h-boron nitride, Be_B–V_N center, at the measured lattice, charge +1, spin 1/2, about Cs symmetry, nucleus: B with 3 N at 1.43 to 1.48 Å, 2.38 Å from the atom with the most spin, mean of 2 alike | HSE06 (remark: this charge is never the stable one; in a test radical the isotropic part was over 25% off the all-electron value) | smallest-magnitude ¹¹B A-tensor principal component: 9.10 MHz | boron-11 HFC principal value (second largest in magnitude): 9.33 MHz | ¹¹B principal hyperfine component Azz (largest in magnitude): 13.5 MHz | part of the ¹¹B hyperfine constant a_iso due to core-electron spin polarization: -1.10 MHz